Computed values

- triclinic Gd2 Mo4 O15 [P-1]: r²SCAN maximum integrated spin magnetization within an atomic sphere 6.88 μ_B
- MgGaCrO4 [P4122]: r2SCAN+U maximum integrated spin magnetization within an atomic sphere 2.42 μ_B, total energy of the lowest non-AM ordering minus that of the lowest AM ordering -1.3 meV per magnetic atom
- monoclinic Cr1 F9 Mn2 Tl3 [C2/m]: r2SCAN+U maximum integrated spin magnetization within an atomic sphere 4.22 μ_B
- tetragonal Ga6 Pu1 [P4/nbm]: r²SCAN maximum integrated spin magnetization within an atomic sphere 5.21 μ_B
- monoclinic C3 Cr4 Ta2 Zn3 [C2/c]: r²SCAN maximum integrated spin magnetization within an atomic sphere 1.35 μ_B, total energy of the lowest non-AM ordering minus that of the lowest AM ordering -68 meV per magnetic atom
- monoclinic Mn1 O8 P2 Zn2 [P2_1/c]: r2SCAN+U maximum integrated spin magnetization within an atomic sphere 4.21 μ_B, splitting between spin-up and spin-down bands averaged over the top 1 eV of filled states 0.011 eV, average spin splitting within 1 eV above the conduction band minimum 0.014 eV, total energy of the lowest non-AM ordering minus that of the lowest AM ordering 0.2 meV per magnetic atom
- monoclinic Al1 O4 Ru1 [P2_1/c]: r²SCAN maximum integrated spin magnetization within an atomic sphere 1.41 μ_B, total energy of the lowest non-AM ordering minus that of the lowest AM ordering -7.0 meV per magnetic atom
- monoclinic Co2 La3 Ni4 [C2/m]: r²SCAN maximum integrated spin magnetization within an atomic sphere 1.63 μ_B